DFT results

With PET-OMat-S (machine-learned potential), we obtain for ScInAl<sub>2</sub>N<sub>4</sub> (scandium indium aluminum nitride) (space group No. 12) a bulk modulus K of 199 GPa.